First-principles data

otherwise H-passivated (110) surface of Si, band of the bend of SiH bonded to three Si (2 modes per cell) at the reacting site after the step SiH4(g) → SiH3* + H* (at two bonded surface atoms (bare Si and bare Si)), 1.3 nm² cell; PBEsol (remark: not checked against measurements; the product may have lower forms; rough, from few k-points); total in-plane IR intensity per cell (both components added): 530 km/mol